Calculated properties

r2SCAN gives Sc at the Ba position in TaBaSe₃ in P6₃/mmc (sublattice concentration 1/6) an average distance from the dopant site to its 12 nearest neighbors of 3.449 angstrom and an atomic volume change ΔΩ/Ω_0 of 4.358 %.